## Hf₂Co₆B (Fm3̄m)
r2SCAN results
on-site magnetic moment m_Hf: -0.19 Bohr magnetons
on-site magnetic moment m_Co: 0.70 Bohr magnetons
on-site magnetic moment m_B: -0.06 Bohr magnetons